Relaxed structures from a DFT study of Sc at the Σ5 (001) twist grain boundary in bcc Mo

They can include metastable forms and reference structures, such as a clean host or a free molecule. Learned potentials proposed many of the starting structures, and made any amorphous part.

A periodic cell (Mo163Sc), relaxed in r2SCAN with the first 32 atoms held:
164
Lattice="9.9636 0 0 0 9.9636 0 -1.9842 1.9842 26.1971" pbc="T T T"
Mo 8.542 0.077 0
Mo 5.398 1.915 0
Mo 3.56 5.059 0
Mo 0.416 6.897 0
Mo 2.547 2.244 0.391
Mo 6.412 4.729 0.389
Mo 7.529 7.226 0.391
Mo 1.431 9.711 0.389
Mo 3.637 0.346 1.726
Mo 0.344 1.646 1.73
Mo 8.619 5.328 1.726
Mo 5.326 6.629 1.73
Mo 7.367 2.426 1.924
Mo 4.48 3.487 1.946
Mo 1.596 4.55 1.923
Mo 2.384 7.408 1.924
Mo 9.462 8.469 1.946
Mo 6.578 9.532 1.923
Mo 4.986 2.981 24.251
Mo 1.066 5.079 24.274
Mo 3.925 5.868 24.273
Mo 0.004 7.963 24.251
Mo 6.049 10.062 24.274
Mo -1.057 10.85 24.273
Mo 1.845 2.138 24.471
Mo -1.837 3.827 24.467
Mo 6.827 7.12 24.471
Mo 3.145 8.81 24.467
Mo 6.228 4.914 25.808
Mo -1.239 6.03 25.807
Mo 1.246 9.896 25.808
Mo 3.743 11.012 25.807
Mo 8.489 0.494 3.417
Mo 5.457 1.496 3.41
Mo 2.485 2.451 3.399
Mo 9.464 3.485 3.406
Mo 6.48 4.519 3.395
Mo 3.506 5.475 3.415
Mo 0.475 6.478 3.411
Mo 7.467 7.433 3.395
Mo 4.482 8.468 3.405
Mo 1.498 9.504 3.392
Mo 3.489 0.485 4.942
Mo 0.496 1.502 4.94
Mo 8.472 5.465 4.939
Mo 5.479 6.482 4.935
Mo 7.471 2.487 4.981
Mo 4.486 3.482 4.996
Mo 1.5 4.479 4.988
Mo 2.488 7.468 4.977
Mo 9.469 8.466 4.995
Mo 6.483 9.463 4.986
Mo 5.48 1.491 6.547
Mo 2.494 2.485 6.548
Mo -0.491 3.481 6.538
Mo 6.479 4.482 6.535
Mo 3.492 5.471 6.548
Mo 0.497 6.473 6.545
Mo 7.476 7.47 6.536
Mo 4.489 8.465 6.536
Mo 1.495 9.466 6.533
Mo 8.474 10.455 6.552
Mo 0.505 1.491 8.095
Mo 7.481 2.479 8.105
Mo 4.49 3.469 8.149
Mo 1.5 4.486 8.144
Mo 8.467 5.471 8.092
Mo 5.478 6.473 8.073
Mo 2.499 7.468 8.088
Mo -0.494 8.454 8.143
Mo 6.478 9.464 8.134
Mo 3.489 10.454 8.098
Mo 5.493 1.491 9.685
Mo 2.508 2.517 9.705
Mo -0.472 3.474 9.675
Mo 6.463 4.487 9.667
Mo 3.481 5.428 9.685
Mo 0.502 6.47 9.673
Mo 7.485 7.499 9.671
Mo 4.507 8.46 9.675
Mo 1.479 9.472 9.664
Mo 8.464 10.415 9.7
Mo 5.501 6.428 11.096
Mo 2.519 7.495 11.101
Mo 0.5 1.481 11.156
Mo 7.587 2.572 11.174
Mo 8.389 5.39 11.167
Mo 3.392 10.411 11.174
Mo 6.382 9.597 11.323
Mo 4.653 3.328 11.368
Mo 1.332 4.623 11.365
Mo -0.345 8.32 11.358
Mo 2.43 2.755 12.711
Mo 3.553 5.246 12.704
Mo 7.475 7.706 12.684
Mo 8.539 10.219 12.719
Mo 1.482 9.858 13.047
Mo -0.402 3.058 13.11
Sc 4.588 8.069 13.098
Mo 6.355 4.976 13.167
Mo 6.742 2.06 13.471
Mo -0.736 5.916 13.479
Mo 1.769 7.036 13.487
Mo 4.222 10.962 13.505
Mo 4.846 3.132 14.843
Mo 1.129 4.828 14.833
Mo -0.147 8.126 14.83
Mo 6.111 9.872 14.873
Mo 1.913 1.913 15.03
Mo 7.964 3.985 15.036
Mo 6.931 6.88 15.023
Mo -0.914 11.068 15.02
Mo 4.01 6.006 15.093
Mo 2.944 8.987 15.099
Mo 6.933 1.987 16.496
Mo -0.008 3.013 16.519
Mo 2.987 3.987 16.516
Mo 5.987 4.964 16.53
Mo -0.967 5.991 16.494
Mo 1.946 6.967 16.513
Mo 4.975 7.992 16.52
Mo 7.971 8.977 16.507
Mo 1.004 9.949 16.527
Mo 4.016 10.97 16.525
Mo -0.015 7.975 18.046
Mo 1.988 1.988 18.105
Mo 4.971 2.991 18.053
Mo 7.97 3.99 18.101
Mo 1.003 4.984 18.054
Mo 3.986 5.984 18.109
Mo 6.971 6.974 18.099
Mo 2.989 8.964 18.124
Mo 5.98 9.963 18.063
Mo -1.004 10.966 18.092
Mo 6.973 1.994 19.644
Mo 2.989 3.982 19.649
Mo -0.999 5.979 19.649
Mo 1.987 6.976 19.649
Mo 7.972 8.965 19.648
Mo -0.002 2.993 19.658
Mo 5.982 4.979 19.664
Mo 4.981 7.973 19.66
Mo 0.999 9.963 19.662
Mo 3.987 10.961 19.66
Mo 4.984 2.988 21.201
Mo 0.996 4.984 21.208
Mo 3.984 5.971 21.22
Mo 0 7.969 21.2
Mo 5.98 9.967 21.21
Mo -0.996 10.954 21.214
Mo 1.983 1.993 21.257
Mo 7.983 3.98 21.257
Mo 6.966 6.973 21.254
Mo 3 8.962 21.263
Mo 6.975 2.009 22.781
Mo 0.003 2.984 22.792
Mo 2.995 3.959 22.787
Mo 6.02 4.982 22.804
Mo -1.031 5.968 22.798
Mo 1.992 6.99 22.783
Mo 4.985 7.966 22.793
Mo 7.977 8.941 22.787
Mo 1.037 9.963 22.802
Mo 3.95 10.95 22.802

A periodic cell (Mo163Sc), relaxed in r2SCAN with the first 32 atoms held:
164
Lattice="9.9636 0 0 0 9.9636 0 -1.9842 1.9842 26.1971" pbc="T T T"
Mo 8.542 0.077 0
Mo 5.398 1.915 0
Mo 3.56 5.059 0
Mo 0.416 6.897 0
Mo 2.547 2.244 0.391
Mo 6.412 4.729 0.389
Mo 7.529 7.226 0.391
Mo 1.431 9.711 0.389
Mo 3.637 0.346 1.726
Mo 0.344 1.646 1.73
Mo 8.619 5.328 1.726
Mo 5.326 6.629 1.73
Mo 7.367 2.426 1.924
Mo 4.48 3.487 1.946
Mo 1.596 4.55 1.923
Mo 2.384 7.408 1.924
Mo 9.462 8.469 1.946
Mo 6.578 9.532 1.923
Mo 4.986 2.981 24.251
Mo 1.066 5.079 24.274
Mo 3.925 5.868 24.273
Mo 0.004 7.963 24.251
Mo 6.049 10.062 24.274
Mo -1.057 10.85 24.273
Mo 1.845 2.138 24.471
Mo -1.837 3.827 24.467
Mo 6.827 7.12 24.471
Mo 3.145 8.81 24.467
Mo 6.228 4.914 25.808
Mo -1.239 6.03 25.807
Mo 1.246 9.896 25.808
Mo 3.743 11.012 25.807
Mo 8.486 0.496 3.414
Mo 5.455 1.499 3.41
Mo 2.483 2.455 3.397
Mo 9.463 3.488 3.407
Mo 6.478 4.524 3.394
Mo 3.504 5.478 3.418
Mo 0.473 6.48 3.41
Mo 7.464 7.436 3.399
Mo 4.48 8.469 3.405
Mo 1.496 9.505 3.392
Mo 3.485 0.492 4.937
Mo 0.49 1.509 4.936
Mo 8.466 5.473 4.942
Mo 5.473 6.489 4.941
Mo 7.464 2.495 4.979
Mo 4.481 3.491 4.996
Mo 1.495 4.487 4.988
Mo 2.484 7.475 4.982
Mo 9.462 8.47 4.993
Mo 6.476 9.467 4.987
Mo 8.466 0.497 6.544
Mo 5.473 1.499 6.545
Mo 2.486 2.495 6.54
Mo 9.461 3.491 6.539
Mo 6.467 4.492 6.534
Mo 0.49 6.48 6.547
Mo 7.468 7.475 6.544
Mo 4.481 8.471 6.538
Mo 1.487 9.472 6.531
Mo 3.484 5.481 6.556
Mo 0.494 1.498 8.073
Mo 7.472 2.498 8.099
Mo 4.479 3.482 8.145
Mo 1.488 4.499 8.147
Mo 8.458 5.491 8.098
Mo 5.468 6.48 8.096
Mo 2.486 7.479 8.105
Mo -0.5 8.467 8.135
Mo 6.471 9.478 8.142
Mo 3.476 10.466 8.081
Mo 5.476 1.5 9.673
Mo 2.497 2.54 9.681
Mo -0.485 3.482 9.672
Mo 6.451 4.495 9.67
Mo 3.47 5.451 9.708
Mo 0.486 6.48 9.685
Mo 7.477 7.517 9.697
Mo 4.5 8.462 9.669
Mo 1.472 9.474 9.669
Mo 8.455 10.432 9.675
Mo 0.479 1.54 11.095
Mo 3.458 10.436 11.102
Mo 7.552 2.578 11.165
Mo 8.355 5.395 11.176
Mo 5.48 6.488 11.156
Mo 2.585 7.52 11.171
Mo -0.403 8.334 11.319
Mo 4.647 3.345 11.363
Mo 1.328 4.639 11.37
Mo 6.323 9.612 11.362
Mo 2.428 2.72 12.701
Mo 3.55 5.213 12.714
Mo 7.405 7.712 12.718
Mo 8.471 10.223 12.686
Mo 4.497 8.076 13.043
Mo 6.382 4.912 13.116
Sc 1.393 9.859 13.099
Mo -0.371 2.99 13.163
Mo 6.722 2.051 13.476
Mo -0.758 5.908 13.473
Mo 1.763 6.968 13.503
Mo 4.215 10.893 13.49
Mo 4.857 3.134 14.837
Mo 1.138 4.831 14.838
Mo 6.131 9.803 14.826
Mo -0.126 8.056 14.877
Mo 7.986 3.981 15.035
Mo 4.071 6.05 15.032
Mo 6.899 6.859 15.02
Mo -0.945 11.048 15.024
Mo 1.975 1.959 15.093
Mo 3.039 8.943 15.099
Mo 6.952 1.973 16.49
Mo -0.002 3.001 16.526
Mo 2.999 3.976 16.516
Mo 5.993 4.952 16.524
Mo -0.949 5.977 16.5
Mo 1.968 6.957 16.521
Mo 4.98 7.98 16.521
Mo 7.977 8.951 16.506
Mo 1.01 9.936 16.525
Mo 4.037 10.961 16.518
Mo 5.998 9.953 18.05
Mo 2 1.978 18.117
Mo 4.981 2.98 18.051
Mo 7.978 3.97 18.1
Mo 1.013 4.973 18.056
Mo 3.999 5.973 18.098
Mo 6.99 6.959 18.099
Mo 0.002 7.965 18.06
Mo 2.996 8.961 18.124
Mo -0.986 10.95 18.091
Mo 6.981 1.985 19.64
Mo 2.997 3.975 19.649
Mo 7.979 8.955 19.648
Mo 0.006 2.982 19.659
Mo 5.991 4.969 19.663
Mo -0.99 5.969 19.652
Mo 1.996 6.967 19.651
Mo 4.99 7.962 19.657
Mo 1.007 9.952 19.666
Mo 3.994 10.952 19.657
Mo 4.99 2.982 21.2
Mo 1.002 4.979 21.209
Mo 3.994 5.965 21.218
Mo 0.006 7.962 21.202
Mo 5.987 9.961 21.207
Mo -0.99 10.949 21.215
Mo 1.991 1.986 21.26
Mo 7.988 3.974 21.257
Mo 6.973 6.968 21.255
Mo 3.009 8.955 21.262
Mo 6.978 2.005 22.78
Mo 0.005 2.982 22.792
Mo 2.998 3.956 22.786
Mo 6.022 4.979 22.803
Mo -1.029 5.965 22.798
Mo 1.996 6.988 22.784
Mo 4.988 7.964 22.791
Mo 7.979 8.938 22.787
Mo 1.04 9.961 22.805
Mo 3.954 10.948 22.801

A periodic cell (Mo163Sc), relaxed in r2SCAN with the first 32 atoms held:
164
Lattice="9.9636 0 0 0 9.9636 0 -1.9842 1.9842 26.1971" pbc="T T T"
Mo 8.542 0.077 0
Mo 5.398 1.915 0
Mo 3.56 5.059 0
Mo 0.416 6.897 0
Mo 2.547 2.244 0.391
Mo 6.412 4.729 0.389
Mo 7.529 7.226 0.391
Mo 1.431 9.711 0.389
Mo 3.637 0.346 1.726
Mo 0.344 1.646 1.73
Mo 8.619 5.328 1.726
Mo 5.326 6.629 1.73
Mo 7.367 2.426 1.924
Mo 4.48 3.487 1.946
Mo 1.596 4.55 1.923
Mo 2.384 7.408 1.924
Mo 9.462 8.469 1.946
Mo 6.578 9.532 1.923
Mo 4.986 2.981 24.251
Mo 1.066 5.079 24.274
Mo 3.925 5.868 24.273
Mo 0.004 7.963 24.251
Mo 6.049 10.062 24.274
Mo -1.057 10.85 24.273
Mo 1.845 2.138 24.471
Mo -1.837 3.827 24.467
Mo 6.827 7.12 24.471
Mo 3.145 8.81 24.467
Mo 6.228 4.914 25.808
Mo -1.239 6.03 25.807
Mo 1.246 9.896 25.808
Mo 3.743 11.012 25.807
Mo 8.489 0.492 3.413
Mo 5.459 1.495 3.405
Mo 2.483 2.45 3.392
Mo 9.466 3.486 3.405
Mo 6.484 4.521 3.389
Mo 3.507 5.476 3.412
Mo 0.476 6.477 3.408
Mo 7.47 7.432 3.394
Mo 4.483 8.467 3.404
Mo 1.497 9.502 3.392
Mo 3.488 0.484 4.939
Mo 0.496 1.501 4.946
Mo 8.47 5.47 4.95
Mo 5.477 6.485 4.938
Mo 7.471 2.489 4.98
Mo 4.485 3.483 4.993
Mo 1.499 4.48 4.989
Mo 2.486 7.467 4.983
Mo 9.468 8.465 4.998
Mo 6.484 9.462 4.994
Mo 5.478 1.491 6.519
Mo 2.493 2.489 6.528
Mo -0.492 3.481 6.542
Mo 6.476 4.479 6.518
Mo 3.498 5.473 6.541
Mo 0.503 6.472 6.546
Mo 7.476 7.463 6.544
Mo 4.489 8.464 6.537
Mo 1.494 9.466 6.534
Mo 8.472 10.45 6.551
Mo 0.51 1.489 8.096
Mo 7.492 2.487 8.096
Mo 1.489 4.486 8.142
Mo 8.457 5.473 8.111
Mo 5.484 6.482 8.085
Mo 2.5 7.456 8.106
Mo 3.478 10.452 8.089
Mo 4.485 3.477 8.151
Mo -0.496 8.45 8.154
Mo 6.475 9.479 8.156
Mo 5.515 1.45 9.595
Mo 6.49 4.494 9.625
Mo 2.481 2.502 9.665
Mo -0.459 3.479 9.679
Mo 3.478 5.451 9.682
Mo 0.495 6.463 9.684
Mo 7.484 7.518 9.71
Mo 4.507 8.459 9.673
Mo 1.483 9.447 9.67
Mo 8.487 10.409 9.709
Mo 0.503 1.475 11.143
Mo 5.46 6.472 11.137
Mo 7.632 2.554 11.175
Mo 8.336 5.387 11.185
Mo 2.595 7.552 11.159
Mo 3.374 10.398 11.183
Mo 1.352 4.627 11.348
Mo -0.322 8.283 11.374
Mo 6.259 9.693 11.406
Sc 4.757 3.232 11.48
Mo 2.372 2.733 12.746
Mo 7.379 7.762 12.678
Mo 8.548 10.184 12.692
Mo 3.484 5.268 12.755
Mo 4.59 8.015 13.126
Mo 1.41 9.88 13.101
Mo -0.334 3.037 13.16
Mo 6.271 5.05 13.256
Mo 6.811 2.028 13.504
Mo -0.783 5.932 13.461
Mo 1.748 7.039 13.468
Mo 4.196 10.873 13.52
Mo 4.88 3.101 14.846
Mo -0.153 8.104 14.844
Mo 6.123 9.828 14.845
Mo 1.105 4.87 14.851
Mo 1.925 1.9 15.047
Mo 7.964 3.994 15.026
Mo 4.029 6.078 15.045
Mo 6.914 6.89 15.028
Mo -0.928 11.051 15.026
Mo 2.986 8.968 15.051
Mo 6.943 1.994 16.517
Mo -0.013 3.015 16.518
Mo 2.989 3.986 16.492
Mo 5.982 4.962 16.535
Mo -0.967 5.981 16.506
Mo 1.95 6.975 16.503
Mo 4.976 7.995 16.521
Mo 7.97 8.971 16.514
Mo 0.997 9.942 16.52
Mo 4.022 10.964 16.523
Mo 1.992 1.99 18.101
Mo 4.97 2.991 18.055
Mo 7.97 3.984 18.102
Mo 1.004 4.98 18.057
Mo 3.986 5.98 18.093
Mo 6.974 6.97 18.101
Mo -0.01 7.973 18.055
Mo 2.987 8.966 18.109
Mo 5.987 9.964 18.059
Mo -0.996 10.962 18.093
Mo 6.974 1.994 19.648
Mo 2.99 3.98 19.644
Mo 1.989 6.974 19.646
Mo 0.001 2.99 19.657
Mo 5.982 4.977 19.665
Mo -0.996 5.976 19.654
Mo 4.982 7.97 19.658
Mo 7.972 8.963 19.653
Mo 1.002 9.959 19.661
Mo 3.988 10.958 19.658
Mo 4.983 2.987 21.201
Mo 0.999 4.983 21.208
Mo 3.986 5.971 21.214
Mo 0.002 7.968 21.2
Mo 5.98 9.965 21.209
Mo -0.995 10.952 21.214
Mo 1.984 1.99 21.254
Mo 7.985 3.978 21.256
Mo 6.967 6.972 21.255
Mo 3.002 8.961 21.257
Mo 6.976 2.008 22.782
Mo 0.004 2.984 22.792
Mo 2.996 3.959 22.786
Mo 6.02 4.981 22.804
Mo -1.031 5.968 22.799
Mo 1.993 6.989 22.783
Mo 4.985 7.965 22.793
Mo 7.977 8.94 22.788
Mo 1.038 9.962 22.803
Mo 3.951 10.949 22.801

A periodic cell (Mo163Sc), relaxed in r2SCAN with the first 32 atoms held:
164
Lattice="9.9636 0 0 0 9.9636 0 -1.9842 1.9842 26.1971" pbc="T T T"
Mo 8.542 0.077 0
Mo 5.398 1.915 0
Mo 3.56 5.059 0
Mo 0.416 6.897 0
Mo 2.547 2.244 0.391
Mo 6.412 4.729 0.389
Mo 7.529 7.226 0.391
Mo 1.431 9.711 0.389
Mo 3.637 0.346 1.726
Mo 0.344 1.646 1.73
Mo 8.619 5.328 1.726
Mo 5.326 6.629 1.73
Mo 7.367 2.426 1.924
Mo 4.48 3.487 1.946
Mo 1.596 4.55 1.923
Mo 2.384 7.408 1.924
Mo 9.462 8.469 1.946
Mo 6.578 9.532 1.923
Mo 4.986 2.981 24.251
Mo 1.066 5.079 24.274
Mo 3.925 5.868 24.273
Mo 0.004 7.963 24.251
Mo 6.049 10.062 24.274
Mo -1.057 10.85 24.273
Mo 1.845 2.138 24.471
Mo -1.837 3.827 24.467
Mo 6.827 7.12 24.471
Mo 3.145 8.81 24.467
Mo 6.228 4.914 25.808
Mo -1.239 6.03 25.807
Mo 1.246 9.896 25.808
Mo 3.743 11.012 25.807
Mo 8.487 0.498 3.41
Mo 5.453 1.499 3.404
Mo 2.481 2.457 3.395
Mo 9.463 3.489 3.404
Mo 6.478 4.523 3.392
Mo 3.504 5.479 3.414
Mo 0.474 6.48 3.408
Mo 7.465 7.434 3.393
Mo 4.479 8.469 3.402
Mo 1.495 9.505 3.392
Mo 3.484 0.489 4.94
Mo 0.491 1.507 4.945
Mo 8.469 5.474 4.944
Mo 5.476 6.486 4.939
Mo 7.467 2.494 4.979
Mo 4.479 3.486 5.001
Mo 1.497 4.485 4.991
Mo 2.487 7.471 4.987
Mo 9.466 8.47 4.996
Mo 6.479 9.466 4.986
Mo 8.467 0.495 6.536
Mo 5.473 1.496 6.52
Mo 2.49 2.497 6.543
Mo 9.464 3.488 6.538
Mo 6.469 4.489 6.533
Mo 0.486 6.479 6.545
Mo 7.463 7.475 6.533
Mo 4.483 8.474 6.523
Mo 1.487 9.473 6.537
Mo 3.485 5.484 6.553
Mo 0.482 1.499 8.096
Mo 7.48 2.499 8.096
Mo 8.457 5.495 8.099
Mo 5.471 6.47 8.085
Mo 2.5 7.478 8.117
Mo -0.493 8.463 8.143
Mo 6.475 9.472 8.15
Mo 3.466 10.464 8.09
Mo 4.485 3.47 8.158
Mo 1.493 4.498 8.152
Mo 5.445 1.537 9.598
Mo 4.471 8.455 9.632
Mo 2.474 2.539 9.705
Mo -0.485 3.504 9.675
Mo 6.454 4.492 9.668
Mo 3.476 5.431 9.713
Mo 0.5 6.489 9.683
Mo 7.481 7.497 9.677
Mo 1.458 9.472 9.674
Mo 8.48 10.448 9.667
Mo 0.495 1.511 11.143
Mo 5.502 6.479 11.138
Mo 7.587 2.55 11.183
Mo 8.364 5.398 11.162
Mo 2.619 7.558 11.18
Mo 3.33 10.391 11.18
Mo -0.359 8.325 11.342
Mo 4.701 3.259 11.402
Mo 1.32 4.665 11.374
Sc 6.21 9.717 11.48
Mo 2.415 2.764 12.691
Mo 3.581 5.187 12.68
Mo 7.479 7.677 12.757
Mo 8.596 10.217 12.75
Mo -0.411 3.073 13.095
Mo 6.374 4.932 13.128
Mo 4.689 7.902 13.247
Mo 1.345 9.905 13.156
Mo 6.772 2.076 13.52
Mo -0.739 5.912 13.471
Mo 1.786 7.02 13.46
Mo 4.16 10.921 13.509
Mo 4.845 3.119 14.849
Mo 1.159 4.839 14.838
Mo 6.09 9.843 14.843
Mo -0.102 8.076 14.856
Mo 1.932 1.894 15.024
Mo 4.054 6.057 15.026
Mo 6.938 6.865 15.044
Mo 3.006 8.954 15.028
Mo -0.92 11.045 15.048
Mo 7.982 3.981 15.052
Mo 6.946 1.982 16.519
Mo 0.008 3.004 16.513
Mo 2.998 3.974 16.514
Mo 5.991 4.951 16.527
Mo -0.946 5.972 16.507
Mo 1.97 6.964 16.502
Mo 4.986 7.984 16.531
Mo 7.979 8.958 16.494
Mo 1.017 9.931 16.522
Mo 4.024 10.952 16.523
Mo 2.002 1.98 18.1
Mo 4.98 2.983 18.055
Mo 7.981 3.976 18.108
Mo 1.014 4.972 18.056
Mo 3.995 5.973 18.093
Mo 6.984 6.963 18.101
Mo -0.001 7.965 18.054
Mo 2.998 8.957 18.103
Mo 5.997 9.955 18.058
Mo -0.986 10.952 18.093
Mo 6.977 1.987 19.649
Mo 1.998 6.969 19.645
Mo 7.979 8.957 19.644
Mo 0.006 2.983 19.655
Mo 2.996 3.974 19.652
Mo 5.989 4.972 19.663
Mo -0.988 5.972 19.654
Mo 4.989 7.965 19.659
Mo 1.007 9.952 19.662
Mo 3.992 10.951 19.658
Mo 4.989 2.983 21.201
Mo 1.003 4.98 21.207
Mo 3.991 5.967 21.215
Mo 0.007 7.964 21.2
Mo 5.986 9.961 21.208
Mo -0.989 10.949 21.214
Mo 1.99 1.987 21.255
Mo 7.989 3.975 21.257
Mo 6.973 6.968 21.255
Mo 3.006 8.957 21.256
Mo 6.978 2.006 22.783
Mo 0.005 2.982 22.791
Mo 2.998 3.956 22.788
Mo 6.023 4.98 22.804
Mo -1.028 5.966 22.8
Mo 1.996 6.987 22.782
Mo 4.987 7.964 22.792
Mo 7.98 8.939 22.786
Mo 1.04 9.961 22.804
Mo 3.953 10.947 22.8

A periodic cell (Mo163Sc), relaxed in r2SCAN with the first 32 atoms held:
164
Lattice="9.9636 0 0 0 9.9636 0 -1.9842 1.9842 26.1971" pbc="T T T"
Mo 8.542 0.077 0
Mo 5.398 1.915 0
Mo 3.56 5.059 0
Mo 0.416 6.897 0
Mo 2.547 2.244 0.391
Mo 6.412 4.729 0.389
Mo 7.529 7.226 0.391
Mo 1.431 9.711 0.389
Mo 3.637 0.346 1.726
Mo 0.344 1.646 1.73
Mo 8.619 5.328 1.726
Mo 5.326 6.629 1.73
Mo 7.367 2.426 1.924
Mo 4.48 3.487 1.946
Mo 1.596 4.55 1.923
Mo 2.384 7.408 1.924
Mo 9.462 8.469 1.946
Mo 6.578 9.532 1.923
Mo 4.986 2.981 24.251
Mo 1.066 5.079 24.274
Mo 3.925 5.868 24.273
Mo 0.004 7.963 24.251
Mo 6.049 10.062 24.274
Mo -1.057 10.85 24.273
Mo 1.845 2.138 24.471
Mo -1.837 3.827 24.467
Mo 6.827 7.12 24.471
Mo 3.145 8.81 24.467
Mo 6.228 4.914 25.808
Mo -1.239 6.03 25.807
Mo 1.246 9.896 25.808
Mo 3.743 11.012 25.807
Mo 8.486 0.489 3.416
Mo 5.456 1.491 3.407
Mo 2.483 2.446 3.392
Mo 9.463 3.481 3.403
Mo 6.479 4.514 3.392
Mo 3.506 5.47 3.413
Mo 0.472 6.473 3.405
Mo 7.463 7.427 3.392
Mo 4.481 8.463 3.402
Mo 1.497 9.497 3.39
Mo 3.485 0.478 4.947
Mo 0.491 1.493 4.938
Mo 8.468 5.458 4.938
Mo 5.477 6.476 4.944
Mo 7.465 2.478 4.987
Mo 4.482 3.473 4.994
Mo 1.497 4.468 4.992
Mo 2.487 7.459 4.976
Mo 9.466 8.456 5.002
Mo 6.479 9.453 4.99
Mo 5.47 1.475 6.539
Mo 2.488 2.47 6.532
Mo -0.495 3.47 6.536
Mo 6.472 4.462 6.532
Mo 3.488 5.453 6.548
Mo 0.492 6.466 6.536
Mo 7.463 7.457 6.541
Mo 4.479 8.452 6.526
Mo 1.488 9.456 6.517
Mo 8.466 10.442 6.557
Mo 0.484 1.477 8.085
Mo 7.464 2.466 8.108
Mo 4.486 3.456 8.145
Mo 1.492 4.457 8.146
Mo 8.459 5.463 8.092
Mo 5.473 6.465 8.088
Mo 2.49 7.441 8.078
Mo 3.475 10.439 8.13
Mo -0.491 8.443 8.155
Mo 6.476 9.453 8.152
Mo 4.513 8.416 9.642
Mo 1.446 9.421 9.614
Mo 5.477 1.479 9.66
Mo 2.481 2.505 9.683
Mo -0.494 3.465 9.665
Mo 6.457 4.475 9.666
Mo 3.487 5.399 9.686
Mo 0.492 6.436 9.658
Mo 7.498 7.5 9.708
Mo 8.445 10.4 9.718
Mo 0.499 1.503 11.136
Mo 5.502 6.444 11.135
Mo 2.587 7.405 11.089
Mo 7.57 2.562 11.165
Mo 8.381 5.402 11.166
Mo 4.623 3.289 11.366
Mo 1.324 4.627 11.374
Mo -0.233 8.302 11.416
Mo 6.262 9.62 11.394
Sc 3.323 10.232 11.354
Mo 2.416 2.759 12.724
Mo 3.572 5.221 12.709
Mo 7.471 7.728 12.658
Mo 8.469 10.208 12.66
Mo -0.45 3.061 13.082
Mo 6.428 4.936 13.088
Mo 4.778 7.918 13.236
Mo 1.814 7.096 13.445
Mo 1.094 10.117 13.392
Mo 6.744 2.089 13.487
Mo -0.718 5.921 13.475
Mo 4.228 1.038 13.611
Mo 4.848 3.179 14.848
Mo 1.165 4.878 14.824
Mo -0.11 8.113 14.842
Mo 6.12 9.834 14.831
Mo 7.984 4.013 15.048
Mo 4.061 6.096 15.025
Mo 6.955 6.9 15.025
Mo 3 9.015 14.957
Mo -0.97 11.061 15.045
Mo 1.917 1.966 15.081
Mo 6.943 2.01 16.508
Mo -0.012 3.03 16.528
Mo 2.995 4.017 16.528
Mo 5.998 4.991 16.523
Mo -0.943 6.003 16.504
Mo 1.972 7.01 16.482
Mo 4.988 8.012 16.515
Mo 7.983 8.981 16.51
Mo 1.009 9.968 16.549
Mo 4.025 10.983 16.524
Mo 1.999 2.004 18.116
Mo 4.98 3.01 18.053
Mo 7.98 4.001 18.111
Mo 1.013 5.005 18.054
Mo 3.993 6.002 18.09
Mo 6.981 6.984 18.096
Mo -0.001 7.989 18.054
Mo 2.995 8.981 18.082
Mo 5.994 9.975 18.055
Mo -0.989 10.976 18.099
Mo 1.998 6.989 19.641
Mo 7.979 8.974 19.648
Mo 6.976 2.005 19.65
Mo 0.005 3.002 19.659
Mo 2.997 3.995 19.655
Mo 5.989 4.992 19.662
Mo -0.987 5.991 19.656
Mo 4.988 7.985 19.656
Mo 1.008 9.971 19.671
Mo 3.992 10.969 19.656
Mo 4.989 2.997 21.201
Mo 1.003 4.993 21.207
Mo 3.991 5.981 21.213
Mo 0.006 7.976 21.201
Mo 5.985 9.974 21.208
Mo -0.991 10.961 21.217
Mo 1.99 1.999 21.258
Mo 7.988 3.988 21.259
Mo 6.971 6.98 21.251
Mo 3.007 8.968 21.252
Mo 6.977 2.013 22.785
Mo 0.006 2.989 22.794
Mo 2.998 3.963 22.789
Mo 6.022 4.987 22.804
Mo -1.028 5.973 22.801
Mo 1.997 6.993 22.782
Mo 4.987 7.971 22.792
Mo 7.979 8.945 22.787
Mo 1.041 9.967 22.805
Mo 3.954 10.954 22.799
